PBE0-D3(BJ)//ωB97X-D3(BJ) gives the gas-phase abstraction pathway from MoF5 + SiCl3 to MoF4 + SiCl3F (remark: the same calculation in ωB97M-V missed its lab check on transition metals' reaction enthalpies) an enthalpy of reaction at 298 K of -236.8 kJ mol⁻¹.
r2SCAN with HSE06 band edges + a hydrogenic model with r2SCAN's band mass gives an Er_Zn center in sphalerite ZnSe (Δμ_Er = 0 eV, Δμ_Zn = 0 eV, relative to the elemental phases) (remark: the guest's 4f shell is frozen; not checked against measurements) a charge-state 0 formation energy (EF at the VB maximum) of -0.63 eV.
r²SCAN gives an O atom (neighbours Ga at 1.82 Å (which has 4 O), Zn at 1.91 Å (4 O), Zn at 1.98 Å (4 O); 3.44 Å from the defect) at an O vacancy holding two H (charge 0; as two H on metals; the missing O was bonded to 2 Ga and 1 Zn; nearest metals Ga at 1.8 Å, Ga at 1.9 Å, Zn at 2.4 Å, Zn at 2.6 Å and Ga at 3.4 Å) in amorphous ternary oxide containing gallium and zinc in a mole ratio of 1 to 1 (remark: not checked against measurements; a learned potential made the glass; includes a lasting rearrangement of the glass; with the core hole its sign may differ) an initial-state O 1s core-level shift (CLS) from the mean O binding energy in the defect-free film of -0.50 eV and an initial-state O 1s core-level shift (CLS) from the same atom's binding energy in the pristine structure of -0.58 eV.
r2SCAN+rVV10 gives a gain peak (mostly the symmetric N-H stretch of hydrogen-bonded NH2 bonded to Hf and Si) in the infrared difference spectrum (after less before, reacting groups only, field normal to the surface, 20 cm-1 line width) of the step N-HfCl3* + N2H4 → N-HfCl2(NHNH2)* + HCl (earlier: HfCl4 binds at N-H and loses Cl as HCl) on β-Si3N4(0001) with 6.0 NH2 and 6.0 NH per nm² (1.5 nm² cell) (remark: such values missed their lab check in r2SCAN+rVV10; the product may have lower forms) a harmonic frequency of 3344 cm^-1.
r2SCAN ΔSCF predicts that an O atom (neighbours Ga at 1.81 Å (which has 4 O), Ga at 1.82 Å (4 O), In at 2.13 Å (6 O)) in amorphous ternary oxide containing indium and gallium in a mole ratio of 1 to 5 (defect-free quenched configuration #4) (remark: not checked against measurements; a learned potential made the glass) has a core-electron binding energy shift ΔCEBE of O 1s from the O mean in the defect-free film of -0.09 eV.
r²SCAN gives the B-H pair (interstitial B and interstitial H) in Ru [P63/mmc] (96-site supercell) (remark: not checked against measurements) a maximum binding energy among the configurations examined (attraction positive) of 0.021 eV.
LAK on r2SCAN geometries predicts that an O atom (neighbours Ga at 1.84 Å (which has 4 O), Ga at 1.92 Å (3 O), Zn at 1.98 Å (5 O); 2.86 Å from the defect) at an O vacancy holding one H (charge -1; as H on metal; the missing O was bonded to 1 Ga and 2 Zn; nearest metals Ga at 1.6 Å, Zn at 1.7 Å, Zn at 2.3 Å, Zn at 3.1 Å and Zn at 3.2 Å) in amorphous In-Ga-Zn oxide (In:Ga:Zn = 1:1:4) (remark: such values missed their lab check; a learned potential made the glass; metals trap two of the electrons, and in HSE06 such forms are almost never as stable as charge +1) has an electric quadrupole coupling constant C_Q of the O-17 nucleus of 4.41 MHz and a quadrupolar asymmetry parameter ηQ of 0.80.
RPBE//rev-vdW-DF2 predicts that the decomposition Mo((CH3)3CN)2(N(CH3)2)2(a) → Mo((CH3)3CN)(N(CH3)2)2(a) + (CH3)3CN(a) on pre-covered Mo(110), 5.7 CH3 nm⁻² (1.75 nm² surface supercell) (remark: getting through the layer probably has a higher barrier; it binds differently on the clean surface) has a ΔΔE_TS (covered − clean, each vs. gas phase) of 5.24 eV.
PBEsol ΔSCF on r2SCAN+rVV10 geometries gives an O atom (in C5H5MgO3; bonded to 2 O) of the adsorbed product of the step O-Mg(C5H5)* + O3 → O-Mg(C5H5O3)* (earlier: MgCp2 binds at O-H and loses Cp as CpH) on hydroxylated MgO(111), with 13.1 bridging OH per nm² (coverage 1.09 per nm²) (remark: its lab check passed, but had no case like this; the product may have lower forms; less sure, as electrons probably drifted into a level that the hole pulls down) a binding energy Eb of the oxygen 1s level with respect to the vacuum level of the surface without adsorbates (calibrated to one measured line) of 537.01 eV and an EB(O 1s) − EB(substrate O 1s) of 4.65 eV.
r2SCAN+rVV10 predicts that one Se atom on free-standing graphene with a divacancy whose 4 rim atoms are replaced by N (remark: r2SCAN+rVV10 missed the one such barrier measured; the top is no saddle, but the path's highest minimum; only between two bound sites, not for getting free) has a ΔE‡ for passage through the sheet (from the landing site) of 0.00 eV.
HSE06 gives one added water molecule (whole or as two hydroxyls) in amorphous Ga2O3 (at a site beside a void where it rests at charge 0 as two hydroxyls, with O bonded to Ga at 1.89 Å, Ga at 2.10 Å, and O bonded to Ga at 1.87 Å, Ga at 1.90 Å, Fermi level at the conduction band minimum, against water vapour) (remark: a learned potential made the glass; not checked against measurements, and a related check on crystals missed; without dispersion; one site in one model; includes a lasting rearrangement of the glass) an E^f (q = 0) of -0.76 eV.
r2SCAN+rVV10 gives a neutral Ga atom on Al's site in clean AlAs(110) (1.36 nm² cell) a Bader atomic charge of Ga in layer 1 of 0.69 e, a Ga Bader charge, second atomic layer of 0.74 e, a Bader charge of Ga in the third atomic layer of 0.77 e, a net Bader charge on the Ga atom, fourth atomic layer of 0.79 e and a Bader partial charge on gallium in the 6th atomic layer of 0.79 e.